{"formula": "TiN(111), with a full layer of O in the places of the next N, and H on one O in three versus amorphous SiO2 with 4.1 OH per nm²", "case": "initial uptake of MoCl5 after the inhibitor acetic acid (100 Pa; a layer with a one-molecule gap in each cell wherever it stays), precursor at 10 Pa", "xc": "transition-state theory on r2SCAN+rVV10 (no better than guessing on published processes)", "remark": "this method missed its lab check on sticking probabilities; first steps on ideal surfaces, not a film's selectivity; one patch of a glass that a learned potential made; the slab has a lower form; this approach missed its lab check on selectivity; uptake on oxidised TiN is rough", "log10 of the uptake rate on oxidised TiN over that on SiO2 (250 °C)": 6.4}